DFT results

Hf4S3Se3Te2 [P3m1] / rVV10 / ρ 6.875 g/cm3 / mean nearest-neighbor separation 2.672 angstrom / lattice parameter along the a axis 3.793 angstrom / lattice constant c 25.24 angstrom / ⟨d⟩ from the Hf site to its 6 NNs 2.709 angstrom
tetragonal TiRhAg2 [I4/mmm], at 4.5 GPa / r²SCAN / V/N 15.2 Å^3/atom
tetragonal RbZnP [P4/nmm] / r²SCAN (remark: doubtful) / direction-averaged hole mass m_h (harmonic mean) 0.504 m₀
monoclinic SrBi2O4 [C2/m] / RS-DDH+SOC / calculated band gap E_g 4.07 eV
orthorhombic Ti5Ga [Cmmm], +3% uniaxial strain along [001] / SevenNet-0 (machine-learned potential) (remark: doubtful: it relaxed to a cell whose proportions differ from the given one's by over 8%) / strain energy 1.242 meV per atom / uniaxial stress σ (positive in tension) 0.783 GPa
monoclinic Zr2TaMo3 [P2/m] / LAK / DOS within ~0.2 eV of E_F 0.993 states/eV per atom
orthorhombic BaSrCd4In2Ga2 [Amm2] / PET-OMat-S (machine-learned potential) (remark: without LO-TO splitting) / highest phonon wavenumber at q = 0 (without LO–TO splitting) 177 cm^-1
tetragonal Ni5SbTe2 [I4/mmm], at 2 GPa / r2SCAN+rVV10 (remark: without LO-TO splitting) / highest phonon wavenumber at q = 0 (without LO–TO splitting) 272 cm^-1
tetragonal ScAl2N3 [I-4m2], at 10 GPa / r²SCAN / lattice parameter along the a axis 3.148 angstrom / lattice constant c 13.49 angstrom / ρ 3.501 g/cm3 / mean nearest-neighbor separation 1.910 angstrom / shortest Sc nearest-neighbour distance 2.044 angstrom / longest Sc–neighbour distance in the first coordination sphere 2.044 angstrom
hexagonal BaLa [P-6m2] / HSE / E_form 0.22 eV atom⁻¹
trigonal Pt3Pd2 [P-3m1], on the lattice of Pt3Au2 / HSE / DOS within ~0.2 eV of E_F 1.284 states/eV per atom
Sc2Ni3Rh3B4 [Cmmm] / optB88-vdW (remark: doubtful: the cell and its end members may not have kept one structure) / ΔE_mix vs. P6/mmm ScRh3B2 and P6/mmm ScNi3B2 7.489 meV per atom
cubic MnGa [P213], at 15 GPa / r²SCAN / lattice parameter along the a axis 4.688 angstrom / ρ 8.037 g/cm3 / mean nearest-neighbor separation 2.489 angstrom / shortest Mn nearest-neighbour distance 2.489 angstrom / longest Mn–neighbour distance in the first coordination sphere 2.891 angstrom / ΔV/V_0 -11.11 %
hexagonal TiTaAlC [P63mc] / HSE / V/N 13.9 Å^3/atom
Al2B3As3Sb2 [Imm2], at 16 GPa / HSE / calculated band gap E_g 0.00 eV
orthorhombic Ta2NbWAg2 [Cmmm] / MACE-MPA-0 (machine-learned potential) / lowest Γ-point phonon frequency excluding acoustic modes (imaginary reported as negative) -26.81 cm^-1